With r2SCAN, we obtain for a Mg<sub>2</sub>La<sub>3</sub>In(110) slab (P4/mmm, no. 123) (8.3 Å thick film) a surface energy of 0.8 J/m2.
Calculations on a Cs<sub>2</sub>AgCuBr<sub>6</sub>(100) slab (I4/mmm, no. 139) (14.8 Å thick film) with HSE06 yield a surface energy of 0.1 J/m2.
With PBEsol, we obtain for the (001) surface of MgIr2O6 (P42/mnm) (18.5 Å film) a surface energy of 2.5 J/m2.
Calculations on a FrK<sub>2</sub>H<sub>3</sub>(11-20) slab (P-3m1, no. 164) (4.1 Å thick film) with PET-MAD-S 1.6+D3(BJ) (machine-learned potential) yield a surface energy of 0.2 J/m2.
With MACE-MPA-0 (machine-learned potential), we obtain for the (110) surface of NbCo4Al5 (P4/mmm) (6.0 Å film) a surface energy of 2.0 J/m2.
With PBEsol+U, we obtain for the (010) surface of MgCu2SiSe3Te (Cm) (8.2 Å film) (remark: doubtful: it includes the strain energy of another functional's geometry) a surface energy of 0.5 J/m2.
Calculations on a Ga<sub>8</sub>Sn(100) slab (I4/mmm, no. 139) (8.7 Å thick film) with LDA yield a surface energy of 0.6 J/m2.
Calculations on an AgZnGa(110) slab (I4mm, no. 107) (12.2 Å thick film) with optB86b-vdW (remark: doubtful: it includes the strain energy of another functional's geometry) yield a surface energy of 0.7 J/m2.